First-principles data

formula	system	theory	remark	result
SiBr2(ads) → SiBr(ads) + Br(ads) on tetragonal MoSi2(110) (Mo/Si termination)	-	r2SCAN+rVV10//rev-vdW-DF2	the same calculation in rev-vdW-DF2 missed its lab check	forward barrier Ea,fwd, referenced to the adsorbed reactant 0.38 eV; saddle-point energy with respect to the gaseous reactant -2.83 eV
the reaction cyclo[C(CH2CH2)CHCHCHCH]* → cyclo[C(CHCH2)CHCHCHCH]* + H* on Al/Ru-terminated RuAl(110)	-	RPBE//rev-vdW-DF2	-	forward barrier Ea,fwd, referenced to the adsorbed reactant 0.31 eV
BI3* → BI2* + I* on Mo(321)	-	r2SCAN+rVV10//rev-vdW-DF2	the same calculation in rev-vdW-DF2 missed its lab check; an adsorbate has partly split; the saddle is mainly another motion than the bond's breaking; a reactant or product has no intact minimum; further bonds break past the saddle	forward barrier Ea,fwd, referenced to the adsorbed reactant 0.23 eV
CH3OH* dissociation to CH3O* + H* on O/Rh(111) with 11.9 O atoms/nm²	lateral cell area: 1.01 nm²	rev-vdW-DF2	this method missed its lab check on clean surfaces' barriers	forward barrier Ea,fwd, referenced to the adsorbed reactant 1.44 eV; Ea,rev (from separately adsorbed products) 0.29 eV; saddle-point energy with respect to the gaseous reactant 0.65 eV; change in apparent activation energy relative to the clean surface, both measured from the gas phase 0.50 eV
splitting of surface-bound ScI3 into surface-bound ScI2 and I on the Al/Sc-terminated (111) face of Al3Sc already carrying 10.3 adsorbed hydrogen atoms per square nanometer	lateral cell area: 1.16 nm²	optB88-vdW//rev-vdW-DF2	the same calculation in rev-vdW-DF2 missed its lab check on clean surfaces' barriers; the barrier may be too high, as the path starts above the reactants' lowest state; the saddle has no imaginary mode on a rigid slab	forward barrier Ea,fwd, referenced to the adsorbed reactant 0.81 eV; saddle-point energy with respect to the gaseous reactant -2.16 eV; change in apparent activation energy relative to the clean surface, both measured from the gas phase 0.78 eV
the reaction cyclo[CH2CH2CH2CH2CH2]* → cyclo[CH2CH2CH2CH2CH]* + H* on Si/Ti-terminated Ti5Si3(0001)	-	RPBE//rev-vdW-DF2	the program warned about an electronic state; the reactant is unbound in this method, so this means little	forward barrier Ea,fwd, referenced to the adsorbed reactant 0.28 eV
Ir(hfac)(CO)2* → Ir(hfac)(CO)* + CO* on Ir(211) with 2.2 Si atoms nm⁻² preadsorbed	1.82 nm² cell, hfac: hexafluoroacetylacetonate	optB88-vdW//rev-vdW-DF2	the same calculation in rev-vdW-DF2 missed its lab check on clean surfaces' barriers	forward barrier Ea,fwd, referenced to the adsorbed reactant 0.08 eV; saddle-point energy with respect to the gaseous reactant -3.33 eV
Al(CH3)3Cl* → Al(CH3)3* + Cl* on Al/Cu-terminated θ-CuAl2(101)	-	optB88-vdW//rev-vdW-DF2	the same calculation in rev-vdW-DF2 missed its lab check; only an estimate, as no saddle converged	forward barrier Ea,fwd, referenced to the adsorbed reactant 0.15 eV
surface reaction SiH3N(CH3)2* → SiH2N(CH3)2* + H* over IrSi(011), Si-terminated, axes b < a < c, with a preadsorbed Cl density of 7.6 per nm²	lateral cell area: 1.57 nm²	r2SCAN+rVV10//rev-vdW-DF2	the same calculation in rev-vdW-DF2 missed its lab check on clean surfaces' barriers; it may split as it lands; the layer rearranges into a higher form than its reference, and a lower one may exist	forward barrier Ea,fwd, referenced to the adsorbed reactant 0.36 eV
the reaction HCl* → Cl* + H* on Si-terminated MnP-type RhSi(011) (axes b < a < c) precovered with 8.8 Cl per nm²	1.58 nm² cell	rev-vdW-DF2	this method missed its lab check on clean surfaces' barriers; the saddle has no imaginary mode on a rigid slab	forward barrier Ea,fwd, referenced to the adsorbed reactant 0.45 eV; Ea,rev (from separately adsorbed products) 1.05 eV
Si3H8* → SiH3SiH2* + SiH3* step on Si-terminated C54 TiSi2(111) at a CH3 pre-coverage of 10.3 nm⁻²	lateral cell area: 1.36 nm²	rev-vdW-DF2	this method missed its lab check on clean surfaces' barriers; the surface itself rearranges; it may split as it lands; the layer has a lower arrangement that the search missed; may include a further rebuilding of the surface; only an estimate, as no saddle converged	forward barrier Ea,fwd, referenced to the adsorbed reactant 3.00 eV
Si2H6* dissociation to SiH3SiH2* + H* on Si/Ru(10-15) with 5.9 Si atoms/nm²	lateral cell area: 1.35 nm²	RPBE//rev-vdW-DF2	an adsorbate has partly split; an adsorbed state may be short-lived; it may split as it lands	forward barrier Ea,fwd, referenced to the adsorbed reactant 0.03 eV